Calculated properties

Mn2IrPd3Zn3 (space group P-1) / r2SCAN / shear elastic modulus: 64 GPa / modulus of elasticity: 169 GPa
beta-TeO2 (space group Pbca) / r2SCAN+rVV10 / shear elastic modulus: 19 GPa / modulus of elasticity: 50 GPa; vs observed: TeO2 (P41212): Young's modulus = 45 GPa; TeO2 (paratellurite, P41212): shear modulus = 19 GPa (298 K, isotropic average)